First-principles data

With DFT (PBEsol), we obtain for BaZnGe in P63/mmc (remark: doubtful) a phonon resistivity ρph perpendicular to c at T = 300 K of 55.37 μΩ cm, a phonon-limited resistivity along the c axis at 300 K of 175.9 μΩ cm, a λ of 0.257 and an electron mean free path (EMFP) at 300 K of 7.588 nm.